Calculated properties

Task: estimate the r2SCAN result for Ge on Al's site in alpha-AlF3 in R-3c.
Answer: distance from the Ge atom to its nearest neighbour, F (charge +1) 1.80 Å, displacement of the Ge atom from the lattice site (charge +1) 0.00 Å, distance from the Ge atom to its nearest neighbour, F (charge -1) 2.13 Å and displacement of the Ge atom from the lattice site (charge -1) 0.02 Å